Relaxed structures from a DFT study of P on Ga's site at the Ga core of the 90° Shockley partial in GaAs (F-43m)

They can include metastable forms and reference structures, such as a clean host or a free molecule. Learned potentials proposed many of the starting structures, and made any amorphous part.

The defect in the dipole's cell (As288Ga287P), relaxed in r2SCAN:
576
Lattice="19.6274 -19.6999 0.0151 21.968 19.6999 -0.0305 0 0 16.0337" pbc="T T T"
As 20.428 -16.83 0.025
Ga 22.708 -15.994 0.024
As 15.672 -13.542 0.027
As 22.611 -13.541 0.013
Ga 17.987 -12.717 0.025
Ga 24.885 -12.679 0.006
As 10.983 -10.268 0.033
As 17.962 -10.254 0.017
Ga 13.311 -9.43 0.01
Ga 20.279 -9.436 0.011
As 20.317 -6.977 0.009
Ga 22.634 -6.153 0
Ga 29.465 -6.247 0.004
Ga 8.608 -6.127 0.029
Ga 15.703 -6.147 0.006
As 15.832 -3.687 0.002
As 22.755 -3.695 -0.003
As 36.188 -3.736 0.028
As 8.519 -3.65 0.03
Ga 3.813 -2.871 0.026
Ga 18.194 -2.869 0.002
As 18.532 -0.424 0.005
As 38.167 -0.431 0.007
Ga 1.131 0.414 0.027
As 35.431 2.806 0.024
As 7.596 2.913 -0.006
As 21.147 2.872 -0.006
As 14.379 2.993 0.011
Ga 23.486 3.702 -0.012
Ga 37.731 3.691 0.013
Ga 16.665 3.764 0.001
As 30.605 6.09 0.024
As 16.714 6.194 0.002
As 23.59 6.159 -0.006
Ga 32.945 6.933 0.017
Ga 19.012 7.004 -0.007
Ga 25.925 6.967 -0.002
As 19.023 9.448 0
As 25.956 9.433 -0.001
Ga 14.43 10.227 0.016
Ga 21.325 10.269 -0.007
Ga 28.283 10.251 0.012
As 21.282 12.721 -0.005
As 28.257 12.725 0.001
Ga 16.665 13.522 0.004
Ga 23.585 13.541 -0.006
As 23.48 15.996 -0.011
Ga 18.823 16.815 0
Ga 31.745 -3.004 0.106
As 3.489 -0.414 0.071
Ga 35.804 0.328 0.082
Ga 7.865 0.463 0.052
Ga 30.601 3.597 0.063
As 14.393 12.659 0.05
Ga 13.924 0.611 0.27
As 32.205 -0.687 0.424
Ga 11.68 0.635 1.281
Ga 12.174 -6.059 1.948
As 12.243 -3.561 1.856
As 28.742 -0.485 1.94
Ga 24.324 0.417 1.931
As 10.976 2.93 1.902
Ga 8.703 7.011 1.938
As 16.977 -16.826 2.036
Ga 19.271 -15.992 2.032
As 19.165 -13.537 2.024
As 26.041 -13.493 1.992
Ga 14.465 -12.757 2.035
Ga 21.463 -12.715 2.018
As 14.464 -10.267 2.022
As 21.431 -10.26 2.013
As 28.311 -10.261 1.975
Ga 30.62 -9.493 1.994
Ga 9.819 -9.406 2.037
Ga 16.795 -9.437 2.024
Ga 23.729 -9.432 2.008
As 30.611 -7.074 1.991
As 16.835 -6.965 2.027
As 23.756 -6.983 2.005
As 9.83 -6.905 2.028
Ga 19.172 -6.153 2.016
Ga 26.062 -6.178 1.993
As 5.033 -3.672 2.034
As 19.299 -3.692 2.021
As 26.149 -3.727 1.991
Ga 21.639 -2.859 2
Ga 28.455 -2.937 1.984
Ga 14.689 -2.812 1.985
Ga 35.094 -2.832 2.04
As 21.96 -0.411 1.989
Ga 17.503 0.419 2.034
Ga 39.299 0.415 1.996
As 4.229 2.872 2.011
As 17.724 2.874 2.005
As 24.641 2.865 1.983
Ga 34.18 3.528 2.043
Ga 20.031 3.707 2
Ga 27.023 3.652 1.986
Ga 6.464 3.776 1.992
Ga 13.218 3.839 1.974
As 34.106 6.048 2.015
As 27.095 6.127 1.996
As 13.276 6.25 1.999
As 20.131 6.161 1.998
Ga 29.446 6.925 2.035
Ga 15.583 7.004 2.006
Ga 22.445 6.989 1.998
As 15.583 9.434 2.014
As 22.476 9.446 1.999
As 29.466 9.42 2.016
Ga 17.872 10.264 2.003
Ga 24.793 10.268 2.001
As 17.828 12.707 2.002
As 24.766 12.73 2.001
Ga 20.116 13.534 1.999
Ga 27.082 13.563 2.008
As 20.008 15.98 1.992
Ga 22.285 16.814 1.991
As 21.997 19.273 1.989
Ga 32.886 -6.228 2.083
As 32.856 -3.805 2.13
Ga 7.349 -2.799 2.079
As 15.212 -0.403 2.073
As 34.639 -0.446 2.066
Ga 4.666 0.429 2.068
As 31.727 2.727 2.093
As 7.069 -0.339 2.2
Ga 31.052 0.322 2.27
As 11.739 -0.368 3.607
Ga 11.172 -2.757 3.915
Ga 27.637 0.384 3.904
Ga 35.959 0.378 3.9
Ga 9.849 3.821 3.93
As 9.852 6.244 3.935
As 20.434 -16.827 4.036
Ga 22.716 -15.992 4.034
As 15.687 -13.534 4.035
As 22.616 -13.542 4.02
Ga 17.999 -12.713 4.028
Ga 24.9 -12.709 4.013
As 10.98 -10.27 4.035
As 17.97 -10.253 4.024
As 24.864 -10.269 4.007
Ga 27.161 -9.473 3.985
Ga 13.299 -9.392 4.014
Ga 20.285 -9.436 4.018
As 20.32 -6.98 4.016
As 27.161 -7.043 3.992
As 13.318 -6.895 3.992
Ga 29.47 -6.317 3.99
Ga 22.633 -6.153 4.009
Ga 15.675 -6.111 4.028
Ga 8.668 -6.017 4.036
As 29.471 -3.91 3.971
As 22.748 -3.699 4.005
As 36.242 -3.738 4.012
As 15.77 -3.643 4.038
As 8.696 -3.504 4.041
Ga 3.788 -2.882 4.029
Ga 25.067 -2.881 3.993
Ga 18.154 -2.848 4.02
As 3.469 -0.424 4.02
As 25.33 -0.429 3.979
As 38.29 -0.428 4.038
Ga 1.144 0.42 4.011
Ga 14.039 0.406 4.044
Ga 20.857 0.424 4.021
As 28.156 2.811 4.011
As 35.461 2.828 4.038
As 14.288 2.876 3.954
As 21.154 2.874 4.001
As 7.573 3.003 3.997
Ga 16.587 3.697 3.998
Ga 23.493 3.7 3.989
Ga 37.756 3.704 4.01
As 16.686 6.148 4.005
As 23.599 6.162 3.996
Ga 32.945 6.929 4.014
Ga 12.143 7.035 4
Ga 18.988 6.975 4.001
Ga 25.934 6.979 3.995
As 19.013 9.425 4.001
As 12.136 9.455 4
As 25.972 9.451 4.001
Ga 14.443 10.23 4.021
Ga 21.314 10.256 4.004
Ga 28.303 10.288 4.01
As 14.423 12.656 4.043
As 21.275 12.709 4.003
As 28.306 12.777 4.005
Ga 16.692 13.523 4.013
Ga 23.575 13.531 4.003
As 23.463 15.985 3.998
Ga 18.876 16.818 4.009
As 18.504 -0.404 4.082
Ga 30.596 3.566 4.09
As 30.605 6.07 4.059
Ga 31.699 -3.035 4.15
Ga 8.071 0.62 4.301
As 31.222 -0.633 4.634
Ga 10.313 0.619 5.311
As 28.905 -0.611 5.734
As 34.893 -0.453 5.928
As 10.95 2.933 5.894
Ga 19.276 -15.992 6.046
As 19.167 -13.535 6.036
As 26.045 -13.495 6.026
Ga 14.505 -12.7 6.033
Ga 21.468 -12.716 6.028
As 21.433 -10.262 6.023
As 14.477 -10.224 6.022
As 28.313 -10.247 5.992
Ga 30.616 -9.462 6.017
Ga 9.816 -9.405 6.035
Ga 16.809 -9.422 6.025
Ga 23.733 -9.437 6.012
As 16.844 -6.96 6.02
As 23.758 -6.989 6.011
As 30.613 -7.039 6.017
As 9.825 -6.908 6.036
Ga 26.066 -6.196 6
Ga 12.165 -6.053 6.014
Ga 19.178 -6.149 6.018
As 26.142 -3.752 5.997
As 5.001 -3.707 6.025
As 19.301 -3.694 6.014
As 12.219 -3.561 6.008
Ga 28.447 -3.005 5.954
Ga 21.639 -2.863 6.008
Ga 35.107 -2.914 6.009
Ga 7.3 -2.821 6.021
As 21.954 -0.416 6.02
Ga 24.277 0.434 5.992
Ga 39.377 0.429 6.022
As 4.23 2.879 6.023
As 17.692 2.869 6.008
As 24.621 2.878 6.001
Ga 13.238 3.732 5.963
Ga 20.016 3.694 6.001
Ga 26.988 3.688 5.985
Ga 34.264 3.68 6.035
Ga 6.485 3.769 6.019
As 34.157 6.149 6.023
As 13.265 6.174 5.985
As 20.124 6.153 6.005
As 27.081 6.152 6.006
Ga 8.705 7.022 5.952
Ga 15.563 6.98 6.007
Ga 22.441 6.976 6
Ga 29.431 6.952 6.032
As 15.579 9.417 6.021
As 22.471 9.434 6.006
As 29.458 9.437 6.019
Ga 17.874 10.241 6.007
Ga 24.788 10.25 6.006
As 17.842 12.683 6.005
As 24.753 12.71 6.006
Ga 20.126 13.529 6.014
Ga 27.066 13.537 6.003
As 20.028 15.979 6.013
Ga 22.307 16.82 6.014
As 22.079 19.285 6.029
As 16.98 -16.824 6.051
Ga 32.911 -6.26 6.063
As 32.885 -3.833 6.11
Ga 14.627 -2.78 6.06
As 6.751 -0.408 6.092
Ga 4.474 0.418 6.064
Ga 17.305 0.428 6.075
As 31.934 2.802 6.112
As 14.899 -0.329 6.205
Ga 32.629 0.412 6.338
As 10.203 -0.377 7.625
Ga 27.88 0.403 7.841
Ga 10.81 -2.766 7.913
As 25.479 -0.423 7.922
Ga 35.945 0.373 7.932
Ga 9.861 3.801 7.891
As 9.844 6.224 7.949
Ga 22.723 -15.989 8.038
As 15.679 -13.532 8.041
As 22.627 -13.534 8.033
Ga 17.996 -12.711 8.038
Ga 24.905 -12.676 8.021
As 10.979 -10.254 8.045
As 17.966 -10.248 8.032
As 24.882 -10.235 8.018
Ga 13.304 -9.406 8.031
Ga 20.283 -9.432 8.025
Ga 27.185 -9.431 7.999
As 20.319 -6.974 8.023
As 27.206 -6.988 8.007
As 13.339 -6.919 8.011
Ga 29.513 -6.192 8.016
Ga 8.594 -6.124 8.039
Ga 15.692 -6.136 8.027
Ga 22.637 -6.15 8.014
As 36.236 -3.783 8.008
As 8.508 -3.662 8.037
As 15.813 -3.676 8.02
As 22.758 -3.692 8.009
As 29.57 -3.741 7.999
Ga 3.818 -2.875 8.047
Ga 18.176 -2.864 8.022
Ga 25.081 -2.864 7.99
As 18.496 -0.418 8.031
As 38.258 -0.434 8.009
Ga 20.829 0.426 8.007
As 28.192 2.845 7.962
As 35.454 2.818 8.038
As 7.633 2.883 7.991
As 21.138 2.873 8.01
As 14.355 3.001 8.005
Ga 23.478 3.704 8.003
Ga 37.759 3.705 8.027
Ga 16.646 3.758 8.014
As 30.607 6.093 8.031
As 16.712 6.191 8.013
As 23.584 6.16 8.011
Ga 32.942 6.949 8.021
Ga 12.144 7.001 7.979
Ga 19.009 7 8.011
Ga 25.92 6.966 8.013
As 12.139 9.424 7.991
As 19.024 9.445 8.017
As 25.95 9.43 8.016
Ga 14.438 10.222 8.025
Ga 28.276 10.249 8.024
Ga 21.326 10.263 8.014
As 21.287 12.715 8.019
As 28.249 12.718 8.014
Ga 16.695 13.481 8.007
Ga 23.589 13.536 8.016
As 23.486 15.991 8.019
Ga 18.86 16.801 8.014
As 20.443 -16.825 8.055
As 3.503 -0.418 8.128
Ga 1.167 0.422 8.095
Ga 7.92 0.41 8.054
Ga 30.608 3.598 8.061
As 14.41 12.653 8.058
Ga 31.889 -3.012 8.172
Ga 13.896 0.623 8.314
As 32.455 -0.624 8.644
Ga 11.613 0.671 9.297
As 34.704 -0.608 9.799
As 12.217 -3.508 9.901
As 28.761 -0.471 9.909
Ga 24.322 0.421 9.94
As 10.974 2.977 9.881
As 19.166 -13.533 10.041
As 26.05 -13.512 10.013
Ga 14.465 -12.752 10.044
Ga 21.466 -12.71 10.03
As 14.462 -10.263 10.034
As 21.435 -10.257 10.026
As 28.309 -10.26 10.001
Ga 30.619 -9.502 10.007
Ga 16.795 -9.437 10.038
Ga 23.735 -9.427 10.02
As 30.607 -7.081 10.009
As 16.835 -6.965 10.039
As 23.766 -6.978 10.016
As 9.828 -6.899 10.039
Ga 19.172 -6.154 10.029
Ga 26.073 -6.17 10.005
Ga 12.165 -6.025 9.988
As 19.299 -3.693 10.03
As 26.163 -3.717 9.995
Ga 35.109 -3.024 10.027
Ga 21.638 -2.858 10.01
Ga 28.472 -2.927 9.996
Ga 14.678 -2.815 10.013
As 21.959 -0.41 9.997
Ga 39.277 0.424 10.036
As 4.241 2.871 10.033
As 17.716 2.873 10.019
As 24.639 2.868 9.994
Ga 34.155 3.555 10.03
Ga 6.486 3.748 9.96
Ga 20.027 3.706 10.018
Ga 27.022 3.652 9.999
Ga 13.223 3.854 9.971
As 27.094 6.128 10.009
As 34.1 6.065 10.019
As 20.127 6.161 10.019
As 13.279 6.26 10.007
Ga 29.443 6.933 10.042
Ga 8.702 7.013 9.953
Ga 15.588 7.003 10.016
Ga 22.443 6.986 10.018
As 15.586 9.431 10.029
As 22.475 9.443 10.022
As 29.465 9.425 10.027
Ga 17.876 10.258 10.023
Ga 24.792 10.263 10.021
As 17.83 12.701 10.029
As 24.766 12.726 10.023
Ga 20.118 13.528 10.022
Ga 27.083 13.557 10.024
As 20.007 15.978 10.024
Ga 22.286 16.813 10.018
As 21.975 19.271 10.029
As 16.984 -16.82 10.056
Ga 19.282 -15.986 10.052
Ga 9.819 -9.399 10.052
Ga 32.896 -6.303 10.104
As 5.033 -3.677 10.057
Ga 7.35 -2.814 10.082
As 15.167 -0.402 10.121
Ga 4.674 0.431 10.113
Ga 17.476 0.419 10.071
As 31.706 2.758 10.116
As 32.86 -3.882 10.198
As 7.09 -0.347 10.221
Ga 31.033 0.364 10.348
As 11.662 -0.304 11.757
Ga 27.661 0.376 11.911
Ga 9.858 3.823 11.882
Ga 22.718 -15.985 12.045
As 15.67 -13.549 12.046
As 22.61 -13.539 12.036
Ga 17.988 -12.723 12.042
Ga 24.895 -12.712 12.02
As 10.981 -10.27 12.049
As 17.964 -10.262 12.037
As 24.86 -10.271 12.021
Ga 27.156 -9.475 12.007
Ga 13.301 -9.399 12.029
Ga 20.281 -9.442 12.03
As 20.32 -6.985 12.027
As 27.154 -7.046 12.01
As 13.325 -6.901 12.005
Ga 29.464 -6.329 12.01
Ga 22.633 -6.154 12.018
Ga 15.683 -6.12 12.045
As 29.453 -3.919 11.986
As 15.784 -3.651 12.049
As 22.75 -3.7 12.01
Ga 3.786 -2.886 12.047
Ga 18.167 -2.852 12.035
Ga 25.066 -2.878 11.996
Ga 11.113 -2.768 11.975
As 3.45 -0.429 12.043
As 25.344 -0.427 11.977
As 38.077 -0.432 11.976
Ga 1.117 0.418 12.044
Ga 20.872 0.423 12.035
Ga 35.677 0.392 11.992
As 28.153 2.811 12.025
As 35.411 2.846 12.029
As 14.296 2.891 11.957
As 21.158 2.873 12.016
As 7.587 3.026 12.024
Ga 16.606 3.702 12.018
Ga 23.498 3.698 12.006
Ga 37.743 3.688 12.018
As 9.854 6.24 11.961
As 16.684 6.15 12.023
As 23.601 6.159 12.014
Ga 32.941 6.93 12.032
Ga 12.148 7.025 12.011
Ga 18.988 6.977 12.024
Ga 25.937 6.974 12.013
As 12.131 9.444 12.018
As 19.009 9.428 12.027
As 25.973 9.446 12.019
Ga 14.444 10.202 12.042
Ga 21.312 10.255 12.025
Ga 28.304 10.28 12.027
As 21.271 12.709 12.028
As 28.304 12.769 12.023
Ga 16.68 13.504 12.041
Ga 23.574 13.528 12.023
As 23.46 15.983 12.023
Ga 18.837 16.816 12.021
As 20.438 -16.826 12.055
Ga 8.668 -6.046 12.054
As 36.213 -3.749 12.073
As 8.674 -3.529 12.059
As 18.519 -0.408 12.096
Ga 14.04 0.442 12.111
Ga 30.574 3.604 12.114
As 30.595 6.093 12.071
As 14.419 12.622 12.076
Ga 31.676 -3.049 12.188
Ga 7.983 0.66 12.331
As 31.147 -0.646 12.61
P 10.315 0.677 13.43
As 28.87 -0.64 13.767
As 10.926 2.914 13.891
As 26.035 -13.485 14.04
Ga 21.453 -12.723 14.044
As 21.421 -10.268 14.038
As 28.306 -10.261 14.011
As 14.48 -10.239 14.032
Ga 30.609 -9.478 14.035
Ga 16.81 -9.432 14.041
Ga 23.721 -9.444 14.025
As 30.594 -7.06 14.038
As 16.852 -6.969 14.034
As 23.744 -6.996 14.024
Ga 19.184 -6.156 14.032
Ga 26.05 -6.205 14.016
Ga 12.176 -6.086 14.031
As 26.109 -3.761 14.007
As 5.001 -3.71 14.044
As 19.314 -3.7 14.027
As 12.251 -3.586 14.003
Ga 28.412 -3.038 13.975
Ga 7.308 -2.855 14.042
Ga 21.651 -2.865 14.021
As 21.979 -0.419 14.029
As 34.72 -0.45 14.038
Ga 24.304 0.427 14.006
Ga 39.215 0.409 14.012
As 4.229 2.886 14.035
As 17.704 2.871 14.028
As 24.626 2.874 14.018
Ga 13.299 3.694 13.997
Ga 20.028 3.695 14.019
Ga 26.991 3.681 14.009
Ga 6.473 3.789 14.049
As 13.239 6.144 14.007
As 27.084 6.147 14.025
As 34.151 6.14 14.037
As 20.128 6.153 14.023
Ga 8.7 7.01 13.976
Ga 15.555 6.957 14.031
Ga 22.446 6.976 14.019
As 15.566 9.398 14.048
As 22.474 9.434 14.024
As 29.46 9.437 14.04
Ga 17.861 10.241 14.032
Ga 24.791 10.249 14.024
As 17.822 12.689 14.042
As 24.756 12.71 14.023
Ga 20.107 13.535 14.029
Ga 27.071 13.531 14.022
As 19.998 15.991 14.03
Ga 22.28 16.824 14.025
As 21.967 19.283 14.013
As 16.951 -16.829 14.06
Ga 19.257 -16.002 14.055
As 19.151 -13.545 14.051
Ga 14.5 -12.714 14.052
Ga 9.82 -9.418 14.058
As 9.83 -6.918 14.057
Ga 32.89 -6.28 14.083
As 32.837 -3.865 14.139
Ga 35.038 -2.901 14.063
Ga 14.664 -2.787 14.073
As 6.777 -0.425 14.118
Ga 4.477 0.431 14.057
Ga 17.343 0.428 14.091
As 31.89 2.835 14.118
Ga 34.228 3.669 14.07
Ga 29.43 6.954 14.059
As 14.941 -0.335 14.223
Ga 32.394 0.426 14.369
As 10.17 -0.36 15.595
Ga 10.852 -2.842 15.892
Ga 27.896 0.39 15.888
As 24.86 -10.245 16.032
Ga 27.162 -9.455 16.016
As 27.166 -7.023 16.023
As 13.355 -6.95 16.018
As 29.48 -3.824 16.013
Ga 25.078 -2.868 16.017
As 25.489 -0.428 15.951
Ga 20.858 0.423 16.017
As 28.191 2.837 15.988
Ga 9.843 3.762 15.983
As 9.849 6.194 15.96
Ga 12.143 6.991 16.012
As 12.133 9.415 16.01
